Computed values

Calculations on a Ga dangling bond (backed by two As and one O) with Mg in place of the Ga near the interface of Al2O3 on cation-terminated In0.5Ga0.5As(001) (0.4 Å below interface 1 on the In0.5Ga0.5As side, top Al2O3/cation-terminated In0.5Ga0.5As(001) interface) with r²SCAN (remark: one site in one model; shallow levels aren't counted) yield a thermodynamically stable charge state for all Fermi levels in the In0.5Ga0.5As gap of 0.00 e.